Computed values

formula & system & method & remark & transition-state energy (relative to the separated reactants) [eV] & activation barrier (from the adsorbed state) [eV] \\
\hline
amorphous SiO$_{2}$ with 4.1 OH/nm² & reaction [C5H13O2Si]* + Ru(tmm)(CO)3 → [C5H13O2Si]Ru(tmm)(CO)2* + CO (Ru(tmm)(CO)3 = tricarbonyl(trimethylenemethane)ruthenium) at a full inhibitor layer of trimethoxy(propyl)silane (bound by Si(nPr)(OMe)3 + H* → SiC5H13O2* + CH4O; 2.8 per nm²), simulation cell cross-section 1.45 nm² & r2SCAN+rVV10 & not checked against measurements; an unconfirmed saddle; one patch of a glass that a learned potential made; the slab has a lower form & 1.28 & 1.73 \\